First-principles data

WTa2C3 (space group I4/mmm, no. 139), (001) face, 19.8 Å thick layer by r2SCAN+rVV10+SOC => electron work function 3.94 eV
LaAgO2 (space group R-3m, no. 166) by r²SCAN => calculated band gap 3.31 eV
La4AsTe3 (space group I4/mmm, no. 139) by PBEsol => enthalpy of formation -1.60 eV atom⁻¹
V2Te (space group P4/nmm), S substituting for Te, 1 in 8 by mBEEF (remark: doubtful: it includes the strain energy of another functional's geometry) => substitutional energy -1.35 eV
Sr2Ag (space group I4/mcm), (101) surface, 15.8 Å film by LDA (remark: doubtful: it includes the strain energy of another functional's geometry) => surface energy 0.47 J/m^2
Ga8PAs7 (space group Cmm2), neutral Ga vacancy (site 3 of 4), 32-atom cell, from the pure elements by LDA (remark: doubtful: it includes the strain energy of another functional's geometry) => E_form 3.64 eV
NbFr2Br6 (space group Fm-3m, no. 225) by SCAN+rVV10 => density of states N(E) averaged over approximately EF ± 0.2 eV 1.303 states/eV per atom
Ti5C4O (space group R-3m, no. 166), P-for-C substitution (site 1 of 2), on 1 of 16 sublattice sites by r²SCAN => unit cell dimension a 3.085 Å, lattice parameter c 37.75 Å, mean distance between the dopant and its 6 nearest neighbours 2.327 Å, lattice volume change on a per-atom basis 2.607 %
W3Cr2N5 (space group P-6m2) by r²SCAN => density of states N(E) averaged over approximately EF ± 0.4 eV 0.689 states/eV per atom
ordered MoS0.25Te1.75 (space group P1, no. 1), neutral Mo monovacancy (site 2 of 4), pure-element reservoirs, 24-atom supercell by rVV10 => E_form 2.56 eV
CoPd2Ge5Sb3 (space group P1) by r²SCAN => theoretical density 7.534 g/cm³, average nearest-neighbour interatomic distance 2.471 Å, unit cell dimension a 5.107 Å, b 6.289 Å, lattice parameter c 7.498 Å, mean nearest-neighbor distance dNN(Sb) 2.457 Å
In6YCa (space group P4/mmm, no. 123), La-for-Y substitution, on 1 of 4 sublattice sites by r²SCAN => unit cell dimension a 4.670 Å, lattice parameter c 9.322 Å, mean distance between the dopant and its 12 nearest neighbours 3.344 Å, lattice volume change on a per-atom basis 1.324 %